{"compound": "bare bixbyite Y2O3(111)", "system": "surface Y atom (bonded to 5 O, and to O of the adsorbate; 1.2 Å below the adsorbate-free surface's top heavy atom; one of 2 alike) beside intact adsorbed HCOOH, coverage 0.52 per nm²", "method": "r2SCAN ΔSCF on r2SCAN+rVV10 geometries", "remark": "its lab check passed, but had no case like this; at best metastable, as a reacted form is lower; less sure for a transition metal in a compound", "core-level Y 3d5/2 binding-energy shift (relative to the substrate's own line) [eV]": 0.21, "initial-state part of the Y 3d5/2 shift (relative to the substrate's own line) [eV]": 0.08, "final-state (screening) part of the Y 3d5/2 shift (relative to the substrate's own line) [eV]": 0.13}